Simulation summary

Formula  Symmetry  Case  Theory  Remark  Result
LiCN  Pnma  (1 1 0) surface, 10.1 Å film  PBEsol  -  ionization potential (IP) 7.30 eV
Hf2Zr2P3O  Cmmm  -  r2SCAN  -  near-Fermi-level density of states (DOS, window half-width ≈ 0.4 eV) 0.495 states/eV per atom; Zr4P3O–Hf4P3O mixing energy (Cmmm endmembers as reference) -11.19 meV atom⁻¹
SnHfO4  -  film, in (001) orientation,, about 10 Å thick (on the ordered crystal's own axes)  PBEsol  -  electron affinity χ 4.45 eV
TlNa4I5  Immm  -  r2SCAN  -  mh* (harmonic average over directions) 0.674 m_0
D03 GaFe3  -  point defect Co_Fe (next to 8 Fe), 1 in 24  PBEsol  -  near-Fermi-level density of states (DOS, window half-width ≈ 0.4 eV) 0.978 states/eV per atom; DOS spin polarization near EF -32.66 %; total spin moment per cell 46.79 μ_B; maximum site-projected spin moment 2.424 μ_B
1T-NbS2  -  point defect Sb_Nb, 1 in 9  PBEsol  doubtful: it includes the strain energy of another functional's geometry  substitution energy E_sub 3.28 eV
Al3InP2As2  P3m1  point defect Te_P (next to 1 Al and 3 In), 1 in 18  vdW-DF3-opt1  doubtful: it includes the strain energy of another functional's geometry  substitution energy E_sub 1.37 eV
SiO2  P1  -  PBEsol  -  cell length a 4.930 angstrom; lattice parameter b 7.100 angstrom; unit cell dimension c 7.108 angstrom
InAgS2  Pmn2_1  (1 0 0) surface, 6.2 Å film  r²SCAN+D4  -  electron affinity χ 4.32 eV
SnAg5Se6  C2/m  point defect Se_Ag⁰ (site 3 of 3), 36-atom cell, from the pure elements  r2SCAN  -  defect formation enthalpy ΔHf 0.62 eV
tetragonal V2ZnO4  -  point defect Pd_Zn, 1 in 4  HSE06  not the ground state  near-Fermi-level density of states (DOS, window half-width ≈ 0.4 eV) 0.009 states/eV per atom; total spin moment per cell 14 μ_B; maximum site-projected spin moment 1.637 μ_B
Fe2Yb  P6_3/mmc  -  PBEsol  doubtful  net spin moment 0.94 μB/atom
YScPt2  Fm-3m  (110) surface, 9.5 Å film  r2SCAN  -  surface energy γ 1.07 J/m2
In4NP3  Amm2  point defect V_In⁰ (next to 4 P), 32-atom cell  PBEsol  doubtful  total spin moment per cell 0.483 μ_B; maximum site-projected spin moment 0.057 μ_B
Pb4Th5  P6_3/mcm  point defect Sb_Pb (9-fold site), 1 in 16  HSE06  -  substitution energy E_sub -1.20 eV
Ni2Cu  I41/amd  (001) surface, 5.2 Å film  PBEsol  -  near-Fermi-level density of states (DOS, window half-width ≈ 0.2 eV) 1.508 states/eV per atom; DOS spin polarization near EF -68.40 %; maximum site-projected spin moment 0.627 μ_B